* spinel cobalt(II) orthosilicate, ferromagnetic configuration: DFT (PBEsol) calculated energy gap 0.00 eV
* PbZnSe2 [I4/mcm, tetragonal]: HSEsol (remark: doubtful: the step to a band edge, which was taken from another method's bands, may not hold here) calculated energy gap 0.00 eV